First-principles data

## amorphous SiO2 with 4.1 OH per nm², tetrakis(dimethylamido)titanium adsorbed on a full inhibitor layer of bis(dimethylamino)dimethylsilane (bound by SiMe2(NMe2)2 + H* → SiC4H12N* + C2H7N; 2.1 per nm²), less one molecule per cell,, 1.45 nm² cell
optB88-vdW//r2SCAN+rVV10 results
remark: not checked against measurements; one patch of a glass that a learned potential made; the reference layer relaxed to a lower form; the slab has a lower form
adsorption energy of the intact molecule, negative when bound: -1.03 eV

## PCl3(ads) on clean Ir(111), molecular adsorption, coverage 0.98 nm⁻²
r2SCAN+rVV10 results
remark: at best metastable, as a reacted form is lower in r2SCAN+rVV10
distortion energy of the surface on adsorption: 0.22 eV
ΔE_def of the adsorbate: 0.00 eV
interaction energy (E_int) of the distorted fragments, adsorbate and surface: -2.53 eV
ΔE_c,nl on adsorption (nonlocal dispersion term): -0.53 eV
change in zero-point energy upon adsorption: 0.04 eV
harmonic wavenumber of the highest-frequency adsorbate mode: 534 cm⁻¹

## the gas-phase dissociative electron attachment e⁻ + GeHMeCl2 → GeMeCl2 + H⁻
CCSD(T)//ωB97X-D3(BJ) results
remark: not checked against measurements
minimum energy thermochemically required for the reaction at 0 K: 2.76 eV

## substrate-free HfO2 film 3 cation layers thick, cut parallel to the (101) plane of the tetragonal P42/nmc crystal, indexed using lattice constants 3.6 × 3.6 × 5.2 Å, uncoated, variable-cell relaxation in plane, as-cut area basis
one-shot HSE06 on r2SCAN+rVV10 orbitals and geometries results
remark: not checked against measurements; the film left that phase as it relaxed, and what it became depends on the search
surface excess energy per unit area relative to the parent crystal, averaged over both sides: 0.928 J m⁻²
excess energy over the monoclinic bulk crystal (space group P21/c): 587.1 meV per cation